Computed values

compound  space group  system  method  remark  result
W4Sn2Te7SSe4  P1  -  rev-vdW-DF2  -  electronic density of states near the Fermi level (within about 0.4 eV) 0.403 states/eV per atom
Co7V3  C2/m, no. 12  (100) surface plane, 12.4 Å slab  r2SCAN  doubtful  total magnetic moment per atom 0.33 μB per atom
Mg3BN3  P4/mmm, no. 123  Ni_B, on 1 of 4 sublattice sites  PBEsol+U+SOC  doubtful: the moment doesn't fit the electron count, so bands are partly filled on this k-mesh  net spin magnetisation per cell 2.015 μB; largest atomic spin magnetic moment 1.294 μB; largest magnitude of the atomic orbital moment μ_L 0.027 μB
ordered PbSnSe0.75Te1.25  Cm, no. 8  Bi_Pb (site 1 of 3), on 1 of 8 sublattice sites  rev-vdW-DF2  -  calculated gap between the highest occupied and lowest unoccupied levels 0.000 eV
AlZnRhIr  F-43m, no. 216  Pt_Rh, on 1 of 8 sublattice sites  PBEsol  -  electronic density of states near the Fermi level (within about 0.4 eV) 0.271 states/eV per atom
Ru3WSi2  P4/mmm, no. 123  Ge_Si, 5.56% Ge-doped  r²SCAN+SOC  doubtful  electronic density of states near the Fermi level (within about 0.4 eV) 0.391 states/eV per atom
AlFe2Mn  I4/mmm, no. 139  Si_Al, on 1 of 8 sublattice sites  PBEsol  doubtful: the moment doesn't fit the electron count, so bands are partly filled on this k-mesh  net spin magnetisation per cell 0.504 μB; largest atomic spin magnetic moment 2.270 μB
Ni2Co3Ir  P3m1, no. 156  (11-20) surface plane, 6.4 Å slab  PBEsol  -  total magnetic moment per atom 1.17 μB per atom
Ti5Ge3O  P63/mcm  Mn substituting for Ti (8-fold site), 1 in 20  r²SCAN+SOC  -  electronic density of states near the Fermi level (within about 0.4 eV) 0.565 states/eV per atom
SnPtSe4  P-3m1  Ga substituting for Sn, 1 in 4  r²SCAN+rVV10  -  electronic density of states near the Fermi level (within about 0.4 eV) 0.204 states/eV per atom
CuSnF6  P-1  -  vdW-DF  -  largest atomic spin magnetic moment 0.734 μB
CaCu6Sb4  P3  -  HSE06  -  electronic density of states near the Fermi level (within about 0.4 eV) 0.306 states/eV per atom
ordered Y2NBr1.5Cl1.5  Cm, no. 8  -  SevenNet-l3i5+D3(BJ) (machine-learned potential)  -  formation energy -2.17 eV/atom
ordered W1.5Mo0.5Cr  P4/mmm, no. 123  (110) surface plane, 4.3 Å slab  r2SCAN  -  nearest-neighbor distance averaged over all atoms 2.450 Å; vertical distance between the film's topmost and bottommost nuclei 2.144 Å; separation of the closest pair of atoms 2.419 Å
ordered Bi2Sn0.5Si0.5O5  Cm, no. 8  -  r2SCAN  doubtful: the cell and its end members may not have kept one structure  enthalpy of mixing ΔH_mix from the Cmc21 end members Bi2SnO5 and Bi2SiO5 5.949 meV per atom
Bi2Mn2Ca  P21/m, no. 11  (010) surface plane, 4.0 Å slab  r2SCAN  not the ground state  total magnetic moment per atom 1.80 μB per atom